Computed values

near-interface V_O–H defect in the m-HfO2(001)/a-SiO2 stack, 1.5 Å from interface 1 in m-HfO2
functional: HISS
remark: one site in one model; a metastable level in HSE06; the passivant doesn't stay bonded at the defect; the defect moves or rebonds away from this site; its depth differs with its charge; the same calculation in HSE06 missed its lab check
transition level above valence band of monoclinic HfO2 (+3/+2): 4.47 eV
transition level above valence band of monoclinic HfO2 (+2/+1): 2.94 eV